Calculated properties

## Gd5Rh11 (F-43m), (111) surface
r2SCAN results
surface energy σ: 1.8 J/m²